Simulation summary

BLYP run on WC-type NbN finished: density of states within about 0.2 eV of the Fermi energy = 0.120 states/eV per atom
RPBE run on WZrC2 (R-3m, #166) finished: density of states within about 0.2 eV of the Fermi energy = 0.293 states/eV per atom, avg. Fermi velocity vF = 5.848 10⁵ m/s
DFT-LDA run on PbC (R-3m, #166) finished: density of states within about 0.2 eV of the Fermi energy = 0.338 states/eV per atom, avg. Fermi velocity vF = 7.725 10⁵ m/s
WC run on FeSe, atomically thin sheet, -0.8% biaxial strain in its plane (remark: doubtful) finished: density of states within about 0.2 eV of the Fermi energy = 0.701 states/eV per atom
DFT (PBEsol) run on NiPt2Fe (Pmmm, #47) finished: density of states within about 0.2 eV of the Fermi energy = 1.060 states/eV per atom, avg. Fermi velocity vF = 3.015 10⁵ m/s, spin polarisation near the Fermi level = -49.15 %, maximum site-projected spin moment = 3.106 μB
DFT (PBEsol) run on GaCu2Sr (R-3m, #166), +0.5% uniaxial strain along [0001] finished: density of states within about 0.2 eV of the Fermi energy = 0.480 states/eV per atom, avg. Fermi velocity vF = 6.229 10⁵ m/s, elastic strain energy = 0.112 meV atom⁻¹, longitudinal stress in uniaxial tension (+) or compression (−) = 0.450 GPa
DFT (PBEsol) run on GaIn4NSb4 (Cm, #8) finished: density of states within about 0.2 eV of the Fermi energy = 0.111 states/eV per atom
vdW-DF-cx run on PdTiMoSe6, sheet, +2.4% biaxial strain in its plane finished: density of states within about 0.2 eV of the Fermi energy = 0.275 states/eV per atom
revPBE run on RhCuAl2 (Fm-3m) finished: density of states within about 0.2 eV of the Fermi energy = 0.360 states/eV per atom, avg. Fermi velocity vF = 8.375 10⁵ m/s
r2SCAN meta-GGA run on Cu2HfSc (Pm, #6) finished: density of states within about 0.2 eV of the Fermi energy = 0.540 states/eV per atom, avg. Fermi velocity vF = 2.964 10⁵ m/s
DFT (PBE) run on ordered Ge0.8Sn0.2 (I-4m2, #119) (remark: doubtful) finished: density of states within about 0.2 eV of the Fermi energy = 0.066 states/eV per atom
r2SCAN meta-GGA run on In3La3TlGa2 (P-6) finished: density of states within about 0.2 eV of the Fermi energy = 0.537 states/eV per atom
DFT (PBEsol) run on Fe2LaSi2 (I4/mmm, #139) finished: density of states within about 0.2 eV of the Fermi energy = 0.703 states/eV per atom
DFT (PBEsol) run on MoRu2 (Fd-3m) finished: density of states within about 0.2 eV of the Fermi energy = 1.399 states/eV per atom
TPSS run on WPN3 (Amm2, #38) (remark: doubtful) finished: density of states within about 0.2 eV of the Fermi energy = 0.099 states/eV per atom
r2SCAN meta-GGA run on ordered Hf0.25Zr0.75N (C2/m, #12), +2.4% uniaxial strain along [010] finished: density of states within about 0.2 eV of the Fermi energy = 0.310 states/eV per atom, elastic strain energy = 7.563 meV atom⁻¹, longitudinal stress in uniaxial tension (+) or compression (−) = 8.480 GPa
r2SCAN meta-GGA run on Ta2LaCeTe2 (P4mm, #99) finished: density of states within about 0.2 eV of the Fermi energy = 1.386 states/eV per atom
SCAN run on WNbS4 (Cm, #8) finished: density of states within about 0.2 eV of the Fermi energy = 0.415 states/eV per atom
DFT (PBE) run on alpha-NiS (P63/mmc), +1.5% uniaxial strain along [1-100] finished: density of states within about 0.2 eV of the Fermi energy = 0.660 states/eV per atom, avg. Fermi velocity vF = 3.294 10⁵ m/s, elastic strain energy = 0.497 meV atom⁻¹, longitudinal stress in uniaxial tension (+) or compression (−) = 0.931 GPa
AM05 run on NbSbBr (P3m1), +1% biaxial strain in the (0001) plane, other dimensions held finished: density of states within about 0.2 eV of the Fermi energy = 0.749 states/eV per atom, avg. Fermi velocity vF = 3.321 10⁵ m/s
DFT-LDA run on InAuNI (R3m, #160) finished: density of states within about 0.2 eV of the Fermi energy = 0.361 states/eV per atom, avg. Fermi velocity vF = 2.967 10⁵ m/s
DFT (PBEsol) run on CsCl-type RuSi (Pm-3m, #221), +3% biaxial strain in the (110) plane, other dimensions held finished: density of states within about 0.2 eV of the Fermi energy = 0.133 states/eV per atom, elastic strain energy = 38.88 meV atom⁻¹, mean in-plane normal stress in the tension-positive convention = 15.77 GPa
DFT-LDA run on Ge2Ga2S5 (P-3m1, #164) finished: density of states within about 0.2 eV of the Fermi energy = 0.134 states/eV per atom
DFT (PBEsol) run on Ta (Im-3m, #229) finished: density of states within about 0.2 eV of the Fermi energy = 1.306 states/eV per atom, avg. Fermi velocity vF = 6.118 10⁵ m/s
DFT (PBEsol) run on ordered Si0.5Ge0.2Sn0.3 (R3m, #160), at 3 GPa (remark: doubtful) finished: density of states within about 0.2 eV of the Fermi energy = 0.138 states/eV per atom
DFT-LDA run on MnP-type CrP (Pnma), -4.5% biaxial strain in the (100) plane finished: density of states within about 0.2 eV of the Fermi energy = 0.799 states/eV per atom
DFT-LDA run on TiNbPb2O6 (P4/mmm, #123), +1.2% biaxial strain in the (110) plane (remark: doubtful: the k-mesh, or the interpolation on it, may be too coarse) finished: density of states within about 0.2 eV of the Fermi energy = 0.231 states/eV per atom
PW91 run on face-centered cubic Au, at 2 GPa finished: density of states within about 0.2 eV of the Fermi energy = 0.290 states/eV per atom, avg. Fermi velocity vF = 13.35 10⁵ m/s
DFT (PBEsol) run on SnIn4Ag5 (Cm, #8), -1% biaxial strain in the (010) plane finished: density of states within about 0.2 eV of the Fermi energy = 0.337 states/eV per atom, mean in-plane normal stress in the tension-positive convention = -0.539 GPa
DFT (PBEsol) run on VPtNi (Pmmm) finished: density of states within about 0.2 eV of the Fermi energy = 0.799 states/eV per atom, isotropic shear modulus μ (Hill approximation) = 115.7 GPa, isotropic Young's modulus in the Voigt–Reuss–Hill (VRH) scheme = 302.1 GPa
PBE+D3(BJ) run on AlCuAsI, atomically thin sheet, +1.2% biaxial strain in its plane finished: density of states within about 0.2 eV of the Fermi energy = 0.682 states/eV per atom, elastic strain energy = 2.497 meV atom⁻¹, average in-plane stress (tensile positive) = 0.865 N/m
DFT-LDA run on WTaSi4 (Cmmm, #65), -0.75% uniaxial strain along [001] finished: density of states within about 0.2 eV of the Fermi energy = 0.236 states/eV per atom